- gas-phase dissociative ionization e⁻ + P(OMe)3 → P(OMe)2⁺ + OCH3 + 2 e⁻: CCSD(T)//ωB97X-D3(BJ) (remark: not checked against measurements) reaction threshold energy from thermochemistry at 0 K 10.45 eV
- Al-terminated NiAl(100) with an adlayer of N atoms, 1.0 nm² cell: rev-vdW-DF2 eΦ at an adsorbate coverage of 1.0 per nm² 4.13 eV, q_Bader per adsorbate (average, 1.0 nm⁻²) -2.29 e, eΦ at an adsorbate coverage of 4.0 per nm² 3.96 eV, q_Bader per adsorbate (average, 4.0 nm⁻²) -2.29 e
- cubic In₃AlAs₄ (P4̄3m), iron substituting for aluminum (Fe_Al), an ordered alloy, in the growth that favours it most, with chemical potentials relative to the elements of -0.02 eV for Fe and -0.97 eV for Al: r²SCAN+rVV10 with HSE06 band edges (remark: not checked against measurements) energy of formation for net charge 0 with the electron chemical potential at the VBM 0.96 eV, energy of formation for net charge -1 with the electron chemical potential at the VBM 1.80 eV, energy of formation for net charge -2 with the electron chemical potential at the VBM 3.52 eV, defect formation energy E^f for a mid-gap Fermi level 0.96 eV
- β-Si₃N₄, gold substituting for silicon (Au_Si), net spin 0 μB at charge -1 and 1 μB at charge -2, in a metastable form at charge -2: DFT-HSE06 (remark: the spin is unsure; such energies were too low in their lab check) Eem for electron capture at q = -1 (vertical, if radiative) 2.68 eV, E_opt (vertical), electron photoionization to the conduction band from charge -2 3.93 eV, Eem for hole capture at q = -2 (vertical, if radiative) 1.83 eV, vertical hole photoionization energy of the defect in charge state -1 3.08 eV
- low-density amorphous InGaZnO₄ (5.24 g/cm³) containing one interstitial N₂ molecule, at a site beside a void where it rests at charge 0 as an N2 molecule, with N bonded to no metal, and N bonded to no metal, Fermi level at the conduction band minimum, against N2 gas: DD-PBE0 (remark: a learned potential made the glass; not checked against measurements; without dispersion; one site in one model) formation energy at charge 0 0.03 eV
- fcc Pt, magnesium-vacancy complex (Mg_Pt–V_Pt), in the lowest form on its migration path: DFT-PBEsol (remark: a rival form or path lies close; this method missed its lab check) minimum principal component of the elastic dipole tensor (positive = expansive) -12.9 eV, median of the three elastic dipole tensor eigenvalues (positive when the crystal tends to expand) -12.6 eV, largest principal value of the elastic dipole tensor (positive for lattice expansion) -12.6 eV
- hydroxylated α-cristobalite SiO₂(101) with 4.9 single silanols per nm², reaction O-WF5* + H2O + H2O → O-WF4(OH)* + HF + H2O (co-reactant's ligand exchange; following O-H* + WF6 → O-WF5* + HF; the grafted W is bonded to one O of the surface), 1.63 nm² cell: ωB97M-V//r²SCAN+rVV10 (remark: not checked against measurements) pre-reaction co-adsorption energy of both molecules, negative for binding -1.29 eV, overall reaction energy, from separated reactants to separated products 0.07 eV, E_rxn at the most stable site found (separated products vs. separated reactants) -0.05 eV, reaction energy ΔE, separated reactants → adsorbed products (before desorption) -1.20 eV, total desorption energy of the two gaseous products 1.27 eV
- reaction Al(N(CH3)2)2* → Al(N(CH3)2)* + N(CH3)2* on Al-terminated θ-CuAl2(001): r²SCAN+rVV10//rev-vdW-DF2 (remark: the same calculation in rev-vdW-DF2 missed its lab check; the surface itself rearranges) transition-state energy relative to the adsorbed reactant 0.76 eV
- one cobalt atom on an unsupported, defect-free monolayer of 1T-ZrS₂, where it lands: r²SCAN+rVV10 q_Bader(Co) 0.62 e, nearest-neighbour Co–S distance 2.21 Å, nearest-neighbour Co–Zr distance 2.93 Å
- indium gallium oxide (amorphous, 1 In per 1 Ga), Ga atom (neighbours O at 1.83, 1.85 and 1.89 Å; H at 1.64 Å; nearest metal In at 3.16 Å; 1.64 Å from the defect) at an O vacancy holding two H (charge 0; as two H on metals; the missing O was bonded to 1 In and 2 Ga; nearest metals Ga at 1.9 Å, Ga at 2.0 Å, In at 2.2 Å, In at 3.5 Å and Ga at 3.7 Å): LAK on r²SCAN geometries (remark: such values missed their lab check; a learned potential made the glass) ⁷¹Ga quadrupolar coupling constant C_Q -16.2 MHz, η (EFG) 0.20
- Ru(0001), with a quarter layer of O in hcp hollows (2×2), C atom (bonded to 3 H and N; one of 2 alike) of intact adsorbed HNMe2, coverage 0.99 per nm²: PBEsol ΔSCF on r²SCAN+rVV10 geometries (remark: its lab check passed, but had no case like this) C 1s binding energy (referenced to the Fermi level, calibrated to one measured line) 285.35 eV
- monoclinic HfO2 (P21/c), Zr on Hf's site: DFT-r2SCAN Bader charge of the Zr atom in charge state 0 2.69 e, Bader charge of the Zr atom in charge state -1 2.41 e, Bader charge of the Zr atom in charge state -2 2.23 e